* La substituting for Hf at a (011)-oriented head-to-tail 90° domain wall in ferroelectric orthorhombic Hf₀.₅Zr₀.₅O₂ (Pca21), a twin that exchanges b and c, by the operation (a,c,b), cations ordered in planes that alternate along a, charge -1, defect at (0, 0, 0) of the non-polar parent's cell, one defect per 75 Å² of wall: r2SCAN+rVV10 (remark: not checked against measurements; the periodic cell distorts the wall's potential step; uncorrected for its images' field, which can attract the wall) magnitude of the defect energy difference between the two domains 0.000 eV
* vacant O site at the 180° domain wall lying in the (100) plane of the polar o-phase (Pca2₁) of Hf₀.₅Zr₀.₅O₂, tetragonal pattern preserved, polar layers aligned, layered cation ordering along c, charge state 0, defect at (0.25, 0.25, 0.25) in the nonpolar parent cell, 4-fold coordinated O site, one defect per 51 Å² of wall area: r2SCAN on r2SCAN+rVV10 geometries (remark: not checked against measurements) magnitude of the defect energy difference between the two domains 0.038 eV